Simulation summary

We ran RPBE//rev-vdW-DF2 on Al(CH3)Cp adsorbed on Al/Ni-terminated NiAl(110) (remark: the same calculation in rev-vdW-DF2 missed its lab check) and found that its formation energy (reference species: Al(s), CH$_4$(g), H$_2$(g)) is 6.95 eV.

When interstitial O in a non-crystalline In-Ga-Zn mixed oxide (In:Ga:Zn = 1:3:6 by moles of metal) (site-averaged, E$_F$ at the CBM, relative to ½O$_2$) is calculated with DD-PBE0 (remark: a learned potential made the glass; not checked against measurements, and a related check on crystals missed), the ΔE$_f$ (charge 0) is 0.94 eV and the ΔE$_f$ (charge -2) is -2.32 eV.

We ran HSE06 (relaxed in HSE06) on F on O's site in amorphous In-Ga-Zn oxide (In:Ga:Zn = 3:1:1) (at an O site originally bonded to Zn at 2.00 Å, Zn at 2.06 Å, In at 2.12 Å, In at 2.21 Å, Fermi level at the conduction band minimum, against ½F2 and ½O2) (remark: a learned potential made the glass; not checked against measurements; one site in one model) and found that its ΔE$_f$ (charge +1) is -1.10 eV and its ΔE$_f$ (charge -1) is 0.45 eV.

We ran optB88-vdW//rev-vdW-DF2 on EtCp adsorbed on Rh(211) (remark: the same calculation in rev-vdW-DF2 missed its lab check) and found that its formation energy (reference species: CH$_4$(g), H$_2$(g)) is 4.45 eV.